First-principles data

r2SCAN+rVV10 run on gallium antimonide (GaSb), Ag replacing Ga (Ag(Ga)) (remark: this charge state isn't settled) finished: shortest Ag–Sb bond length, q = 0 = 2.63 Å, off-centre displacement of the Ag atom at charge 0 = 0.06 Å